DFT results

When PdLi$_{2}$F$_{4}$ (space group P2$_{1}$/c, monoclinic) is calculated with r2SCAN+rVV10, the m*$_{DOS}$,h is 6.47 m_e, the energy separation between the highest and second-highest valence bands at the VBM k-point is 0.06 eV and the smallest energy separation to the next band among states near the valence band maximum is 0.00 eV.